WMo2S6 (#8), sheet, 1-layer by HSE06@PBE -> ionization potential 6.0 eV
keatite (silica), (0 0 1)-oriented surface, 9.1 Å thick by WC -> ionization potential 7.9 eV [expt.: SiO2 (amorphous): ionisation energy = 9.4 eV]
In3Al2As2Sb3 (Imm2), (100) surface, 6.7 Å film by rev-vdW-DF2 -> ionization potential 4.7 eV
tetragonal lead(II) oxide, sheet, 2 layers thick by HSE06@PBE -> ionization potential 5.0 eV